Calculated properties

Formula	System	Method	Remark	Reaction energy for uptake of the ligand [eV]
bare bixbyite In2O3(111)	reaction In(Me2amd)2* + H(Me2amd)(g) → In(Me2amd)3* + H* (on O) (Me2amd = N,N'-dimethylacetamidinate) at a top In atom (originally bonded to 5 O), 1.78 nm² cell	RPBE//r2SCAN+rVV10	not checked against measurements; a state may be metastable	0.41
β-ZrF4(100)	reaction Zr(acac)* + F* + Hacac(g) → Zr(acac)2* + HF(g) at a top Zr atom (originally bonded to 6 F), 1.54 nm² cell	HSE06-D3(BJ)//r2SCAN+rVV10	not checked against measurements; crowded by its periodic images	-0.37